First-principles data

Crystal; Functional; Remark; Thermochemical threshold at 0 K [eV]
electron-induced loss of a singly charged fluorine cation from gas-phase PtF4 leaving neutral PtF3 and 2 free electrons; CCSD(T)//ωB97X-D3(BJ); not checked against measurements; 20.26
TaCl4(C2H4)⁺ + Cl + 2e⁻ channel in electron ionization of gaseous TaCl5(C2H4); r2SCAN-D4//ωB97X-D3(BJ); not checked against measurements; 10.59